Computed values

Formula & Space group & System & Method & Remark & Result \\
\hline
breaking of the Si-O bond in a cluster model of SiO$_2$, SiF$_3$-OSi(OH)$_3$, on reaction with HF$_2$⁻ in the aqueous phase & - & plus 4 explicit H2O, etchant conc. 1 M, proceeding associatively & PBE0-D3(BJ)/SMD//B3LYP-D4 & this method missed its lab check & Gibbs energy barrier at 25 °C (largest rise from the reactants or any minimum reached first) 28.0 kJ/mol; log10 of the Eyring rate per bond in s⁻¹ (25 °C, 1 mol/L of etchant) 7.9 \\
amorphous Ga-Zn oxide (Ga:Zn = 2:1) & - & Ga atom (bonded to 4 O; 3.23 Å from the defect) at interstitial H (charge +1; as a hydroxyl; nearest metals Ga at 2.5 Å, Zn at 2.6 Å, Ga at 3.2 Å, Zn at 3.3 Å and Ga at 3.3 Å) & HSE06 on r²SCAN geometries & such values missed their lab check; a learned potential made the glass; includes a lasting rearrangement of the glass & quadrupole coupling C_Q of ⁷¹Ga 17.1 MHz \\
m-ZrO$_2$ & - & vacancy on the oxygen sublattice next to a magnesium-on-zirconium substitution, charge +1, spin 1/2, on the O site with 3 Zr at a mean 2.09 Å, about C1 symmetry, nucleus: O with 2 Zr at 2.01 to 2.12 Å and 1 Mg at 2.12 Å, 2.57 Å from the atom with the most spin & HSE06 & this charge is never the stable one & isotropic ¹⁷O hyperfine coupling a -18.0 MHz; axial ¹⁷O hyperfine coupling b (A∥ = a + 2b) -12.4 MHz; quadrupole coupling eQVzz/h of ¹⁷O 1.64 MHz; field-gradient asymmetry η 0.46; net spin on the atom (in its Voronoi cell) 0.071 electrons; net s spin on the atom (in its PAW sphere) 0.003 electrons \\
bare monoclinic-phase HfO$_2$ (001) substrate & - & O atom (in C6H15O3Si; bonded to C and Si) of reacted Si(OEt)4 (split into C6H15O3Si (on Hf and O) and C2H5O (on Hf)), surface coverage 0.95 nm⁻² & PBEsol ΔSCF on r²SCAN+rVV10 geometries & its lab check passed, but had no case like this; the surface is metastable, as it has a lower form; other products may be lower & core-level O 1s binding energy (from the vacuum level of the adsorbate-free surface, calibrated to one measured line) 538.68 eV; core-level O 1s binding-energy shift (relative to the substrate's own line) 2.50 eV \\
TaN & P-62m & vacancy-mediated lanthanum diffusion, substitutional on the Ta site, paired with a Ta vacancy, chemical potentials limited by the elemental phases or spontaneous vacancy formation, competing compounds neglected & r²SCAN & this method missed its lab check; may not be converged with the cell's size; a structure wasn't relaxed in its final electronic state; diffusion in real samples may be far faster & activation energy of diffusion with equilibrium vacancies (Ta-rich) 7.53 eV; activation energy of diffusion with equilibrium vacancies (N-rich) 4.83 eV \\
clean (10-10)-oriented GaN surface & - & reaction Zn(C2H5)2(g) → ZnC2H5* + C2H5* (dissociative adsorption; ZnC2H5 goes to the N atom and C2H5 to the Ga atom) at two top atoms that face each other across a trough (bare Ga and bare N), periodic surface cell, 1.32 nm² & r²SCAN+rVV10 & - & zero-point correction to the reaction energy (from the separated reactants to the product) 0.02 eV \\
near-interface Ga dangling bond (three N neighbours) with an extra Cl, SiO$_2$ on polar-face GaN & - & 0.6 Å deep in GaN, interface 1, Ga-face (0001) GaN/SiO$_2$ & HISS & one site in one model; a metastable level in HSE06; a lower structure may be missing; the passivant also bonds to other atoms; the passivant doesn't stay bonded at the defect; the defect moves or rebonds away from this site; the same calculation in HSE06 missed its lab check & transition level above valence band of GaN (+1/0) 0.39 eV \\
gaseous ZnMe(hfac) & - & name: (hexafluoroacetylacetonato)(methyl)zinc & G0W0@ωB97X-D3(BJ)//ωB97X-D3(BJ) & not checked against measurements & binding energy of occupied level 8 (counted from the highest, with levels of like energy grouped) 15.4 eV; binding energy of occupied level 9 (counted from the highest, with levels of like energy grouped) 15.7 eV; binding energy of occupied level 10 (counted from the highest, with levels of like energy grouped) 16.2 eV; binding energy of occupied level 11 (counted from the highest, with levels of like energy grouped) 16.2 eV; binding energy of occupied level 12 (counted from the highest, with levels of like energy grouped) 16.6 eV; binding energy of occupied level 13 (counted from the highest, with levels of like energy grouped) 17.0 eV \\
HI adsorbed on Si-terminated PtSi(011) (axes b < a < c) carrying 6.3 preadsorbed I per nm² & - & cell cross-section 1.58 nm^2 & optB88-vdW//rev-vdW-DF2 & the same calculation in rev-vdW-DF2 missed its lab check on clean surfaces; the surface itself rearranges; an adsorbed state may be short-lived & change in adsorption energy from the clean surface (positive if weaker) 0.03 eV \\
amorphous In-Ga mixed oxide with a molar In-to-Ga ratio of 1:5 & - & Ga atom (with a share of the trapped electrons; neighbours O at 1.90, 1.91 and 1.95 Å; nearest metal Ga at 2.50 Å; 1.36 Å from the defect) at an O vacancy (charge 0; the missing O was bonded to 3 Ga; nearest metals Ga at 1.4 Å, Ga at 1.8 Å, Ga at 2.2 Å, Ga at 3.4 Å and Ga at 3.4 Å) & r²SCAN ΔSCF & not checked against measurements; a learned potential made the glass & core-level Ga 2p binding-energy shift (relative to its element's mean in the defect-free film) -0.43 eV \\
hydroxylated α-Al2O3(1-102), with 4.1 terminal OH and 4.1 bridging OH per nm², after adsorbing 0.8 HCl per nm² & - & 1.22 nm^2 surface supercell & r²SCAN+rVV10 & the starting surface has a lower form & highest occupied level of the slab's upper half (relative to vacuum) -6.67 eV; lowest unoccupied level of the slab's upper half (relative to vacuum) -1.34 eV \\
step NbCl$_5$* + H* → NbCl$_4$* + HCl* on Si-terminated NbSi$_2$(10-12) at a pre-existing H coverage of 9.8 per nm² & - & cell cross-section 1.53 nm^2 & harmonic transition-state theory on rev-vdW-DF2 & this method missed its lab check on clean surfaces' barriers; the surface itself rearranges; the layer rearranges into a higher form than its reference, and a lower one may exist; may be too fast, as any rise to the separated fragments isn't counted & log10 of the forward rate constant in s⁻¹ (200 °C, per site at unit coverages) -3.5; log10 of the forward rate constant in s⁻¹ (300 °C, per site at unit coverages) -0.4; log10 of the forward rate constant in s⁻¹ (400 °C, per site at unit coverages) 1.7 \\
amorphous Ga-Zn oxide (Ga:Zn = 1:1) & - & Zn atom (bonded to 3 O and 1 H; to 4 O without the defect; 1.84 Å from the defect) at an O vacancy holding one H (charge -1; as H on metal; the missing O was bonded to 2 Ga and 2 Zn; nearest metals Ga at 1.7 Å, Zn at 2.1 Å, Ga at 2.3 Å, Zn at 2.4 Å and Zn at 2.8 Å) & LAK on r²SCAN geometries & such values missed their lab check; a learned potential made the glass; it may ionize in a larger cell; metals trap two of the electrons & quadrupole coupling C_Q of ⁶⁷Zn 27.6 MHz \\
the reaction CH3CH2OH* → CH2CH2OH* + H* on Mo(110) precovered with 8.9 Cl per nm² & - & 1.12 nm² cell & optB88-vdW//rev-vdW-DF2 & not checked against measurements; the layer rearranges into a higher form than its reference, and a lower one may exist & reaction energy (each species adsorbed separately) 1.12 eV \\
MgO & Fm-3m & Ga on Mg's site next to a vacancy of Mg, charge +1, spin 1, about C2v symmetry, nucleus: Mg with 6 O at 2.01 to 2.23 Å, 2.23 Å from the atom with the most spin, mean of 2 alike & HSE06 & - & quadrupole coupling eQVzz/h of ²⁵Mg 6.34 MHz; field-gradient asymmetry η 0.07; net spin on the atom (in its Voronoi cell) 0.008 electrons; net s spin on the atom (in its PAW sphere) -0.002 electrons; net p spin on the atom (in its PAW sphere) 0.001 electrons; net d spin on the atom (in its PAW sphere) 0.003 electrons \\
wurtzite BeO & - & indium in an interstitial position, in the most stable geometry along its diffusion pathway & HSE06 & a rival form or path lies close; not checked against measurements & lowest principal value of the elastic dipole (positive if it expands the crystal) (charge +1, Fermi level at the valence band top) 29.8 eV; middle principal value of the elastic dipole (positive if it expands the crystal) (charge +1, Fermi level at the valence band top) 34.0 eV; highest principal value of the elastic dipole (positive if it expands the crystal) (charge +1, Fermi level at the valence band top) 48.4 eV \\
CF$_2$(ads) on Ir(100) & - & - & rev-vdW-DF2 & - & net Bader charge on the adsorbate -0.30 e; work function change on adsorption (one adsorbate per 1.19 nm²) 0.13 eV; highest harmonic wavenumber of the adsorbate 1016 cm-1 \\
rock-salt BaO with 2 Ca for Ba in 16 formula units & - & one quasi-random cell, stress-free & PBEsol & not checked against measurements & energy relative to 0.875 rock-salt BaO + 0.125 rock-salt CaO 78.4 meV per formula unit \\
TiRu & Pm-3m & vacancy-mediated cadmium diffusion, substitutional on the Ti site, paired with V_Ti & RPBE on r²SCAN geometries & not checked against measurements; an upper bound; activation energies built on it missed their lab check & migration barrier (in all three dimensions) 2.35 eV; top of the highest hop in which the guest moves (above the lowest guest-vacancy pair) 2.03 eV \\
gas-phase abstraction reaction Al(CH$_3$CH(CH$_3$)O)(CH$_3$)$_2$ + Cl → Al(CH$_3$C(CH$_3$)O)(CH$_3$)$_2$ + HCl & - & - & ωB97X-D3(BJ) & - & reaction entropy at 298 K and 1 bar 27.7 J/(mol K); zero-point contribution to the reaction enthalpy -18.8 kJ/mol \\
zincblende GaP & - & hydrogen in an interstitial position next to a zinc-on-gallium substitution, lowest-energy configuration for each charge state & r²SCAN & not checked against measurements & relaxation volume (charge 0) 8.8 Å³; slope of the formation energy with tensile biaxial strain in the (001) plane (charge 0) -55 meV/%; slope of the formation energy with tensile strain under uniaxial stress along [110] (charge 0, minimum over orientations) -36 meV/%; slope of the formation energy with tensile strain under uniaxial stress along [110] (charge 0, maximum over orientations) -18 meV/% \\
oxygen vacancy in amorphous In–La–O (In:La = 5:1) & - & 9 electron-trapping sites sampled, Fermi level at the CBM & HSE06 (relaxed in HSE06) & a learned potential made the glass; not checked against measurements & share of sites whose stable charge is +2 89 %; share of sites whose stable charge is 0 11 % \\
beta-Si3N4 & P63/m & Ge on Si's site next to P on Si's site, net spin 1 μB at charge 0 and 0 μB at charge -1, in a metastable form at charge -1 & r²SCAN + one-dimensional multiphonon theory with HSE06 coupling & one charge is never the lowest (negative U); from an extrapolated curve; other routes probably dominate; such values missed their lab check badly, and real capture can be far faster & direct multiphonon capture cross-section at 300 K (hole capture at charge -1) 9.7e-20 cm² \\
H at the Σ3 symmetric tilt GB (coherent twin, plane (112), axis [1-10]) in bcc W & - & interstitial, 2.71 solute atoms/nm² & r²SCAN + Landauer transport & this method missed its lab check on pure metals' clean boundaries; may not be converged & specific resistance added to the clean boundary's -0.008 fΩ m²; specific resistance 0.987 fΩ m²; mean electron reflection probability 45.3 %; Landauer conductance per area 0.4584 ×10¹⁵ S/m² \\